When an individual Ni atom on the (100) surface of Rh is calculated with RPBE (remark: the same calculation in r2SCAN+rVV10 missed its lab check on metal adatoms), the adsorption energy from the free atom (negative if bound) is -3.701 eV.
We ran r2SCAN+rVV10 on an individual Ti atom on the (111) surface of Au (remark: this method missed its lab check on metal adatoms; the adatom is metastable, as it's lower once it enters or rearranges the surface) and found that its adsorption energy from the free atom (negative if bound) is -3.605 eV.
When an individual Ge atom on the (0001) surface of Os is calculated with RPBE (remark: not checked against measurements), the adsorption energy from the free atom (negative if bound) is -4.446 eV.
When a single Zn adatom on Ag(100) is calculated with r2SCAN+rVV10 (remark: this method missed its lab check on metal adatoms), the adsorption energy from the free atom (negative if bound) is -1.362 eV.
We ran rev-vdW-DF2 on a single V atom adsorbed on monolayer WS2 (remark: the same calculation in r2SCAN+rVV10 missed its lab check on metal adatoms; a closer site of lower spin may have been missed) and found that its adsorption energy from the free atom (negative if bound) is -2.202 eV.
When a single Au adatom on Si(111), with one F on each top Si atom is calculated with r2SCAN+rVV10 (remark: this method missed its lab check on metal adatoms; the adatom is metastable, as it's lower once it enters or rearranges the surface; may depend on the cell and k-mesh; an idealized termination), the adsorption energy from the free atom (negative if bound) is -1.095 eV.
When the Co adatom on pseudomorphic 2 ML Ni/Cu(111) is calculated with RPBE (remark: the same calculation in r2SCAN+rVV10 missed its lab check on metal adatoms; the added element's arrangement is assumed), the adsorption energy from the free atom (negative if bound) is -3.204 eV.
We ran r2SCAN+rVV10 on S₁/h-BN monolayer (single adatom) (remark: not checked against measurements) and found that its adsorption energy from the free atom (negative if bound) is -0.761 eV.
When a single Pb atom adsorbed on monolayer MoTe2 is calculated with rev-vdW-DF2 (remark: the same calculation in r2SCAN+rVV10 missed its lab check on metal adatoms), the adsorption energy from the free atom (negative if bound) is -1.142 eV.
When an individual Re atom on the (110) surface of Mo is calculated with RPBE (remark: the same calculation in r2SCAN+rVV10 missed its lab check on metal adatoms), the adsorption energy from the free atom (negative if bound) is -5.847 eV.
We ran RPBE on an individual Na atom on the (111) surface of Ir (remark: the same calculation in r2SCAN+rVV10 missed its lab check on metal adatoms) and found that its adsorption energy from the free atom (negative if bound) is -2.348 eV.
When an isolated Ta adatom on Ru(0001) under 1.5% biaxial tensile strain is calculated with DFT (PBEsol) (remark: the same calculation in r2SCAN+rVV10 missed its lab check on metal adatoms), the adsorption energy from the free atom (negative if bound) is -8.747 eV.
When an isolated Mo adatom on Ti(0001) under 3% biaxial tensile strain is calculated with RPBE (remark: the same calculation in r2SCAN+rVV10 missed its lab check on metal adatoms; functionals disagree on its spin), the adsorption energy from the free atom (negative if bound) is -4.148 eV.
When Mn (isolated adatom) on TaN (cubic phase, bare (100) surface, distorted) is calculated with r2SCAN+rVV10 (remark: this method missed its lab check on metal adatoms; the slab's magnetism may be an artefact; a soft, vacancy-free slab, unlike the real crystal), the adsorption energy from the free atom (negative if bound) is -2.190 eV.
We ran r2SCAN+rVV10 on a single Bi adatom on clean InP(110) (remark: this method missed its lab check on metal adatoms) and found that its adsorption energy from the free atom (negative if bound) is -1.860 eV.
We ran DFT (PBEsol) on a single W adatom on Al(111) with both in-plane lattice constants reduced by 3% (remark: the same calculation in r2SCAN+rVV10 missed its lab check on metal adatoms; the adatom is metastable, as it's lower once it enters or rearranges the surface) and found that its adsorption energy from the free atom (negative if bound) is -5.129 eV.